Calculated properties

Nb-V-W compound NbVW (space group I4mm), cell parameters taken from VCrW by GGA-PBEsol (remark: without LO-TO splitting) -> highest Γ-point phonon frequency 334 1/cm